Simulation summary

At the r2SCAN+rVV10 with HSE06 band edges level, N replacing Se in Rb2Se2 (P-62m) (2e (0, 0, 0.3), under optimal growth conditions for forming this defect) shows an energy of defect formation with the Fermi level at the gap centre of 4.00 eV. According to r2SCAN+rVV10 with HSE06 band edges, a Bi-on-Sb antisite defect in BiSb3Se6 (P21/m) (2e (0.35, 0.25, 0.93), under optimal growth conditions for forming this defect) has an energy of defect formation with the Fermi level at the gap centre of -0.06 eV. At the r2SCAN+rVV10 with HSE06 band edges level, Li replacing Hg in MgHgZn2Se4 (I-42m) (at the allowed chemical potentials that minimize its formation energy) (remark: further charges may be stable) shows an energy of defect formation with the Fermi level at the gap centre of 0.15 eV. At the r2SCAN with HSE06 band edges level, N replacing S in copper cadmium tin sulfide (Pmn21) (4b site (0.26, 0.15, 0.36), under growth conditions most favorable to the defect) shows an energy of defect formation with the Fermi level at the gap centre of 2.84 eV. At the r2SCAN with HSE06 band edges level, H at an interstitial site in 8H-zinc sulfide (P63mc) (at the allowed chemical potentials that minimize its formation energy) shows an energy of defect formation with the Fermi level at the gap centre of 2.10 eV. According to r2SCAN with HSE06 band edges, an O monovacancy in Y3IrO6 (R-3) (18f position, fractional coordinates 0.04, 0.21, 0.4, synthesis conditions most favouring the defect) (remark: further charges may be stable) has an energy of defect formation with the Fermi level at the gap centre of 3.16 eV. At the r2SCAN+rVV10 with HSE06 band edges level, Al replacing Zn in Cd4ZnSe5 (R3m) (at the allowed chemical potentials that minimize its formation energy) shows an energy of defect formation with the Fermi level at the gap centre of -0.44 eV. According to r2SCAN with HSE06 band edges, F on S's site in NaLuS2 (R-3m) (in the growth that favours it most) (remark: further charges may be stable) has an energy of defect formation with the Fermi level at the gap centre of -0.51 eV.